Simulation summary

As measured, As2SSe2 (amorphous) has an optical gap of 1.62 eV (298 K, photon energy where absorption coefficient is about 8 cm-1, optical transmission). According to rMS-RPBEl, As2SSe2 (C2/m) has a calculated band gap of 0.7 eV.

At the DFT-r2SCAN level, ordered Hf0.5Ti0.5Zn2Al3 (No. 121) shows a calculated band gap of 0.0 eV.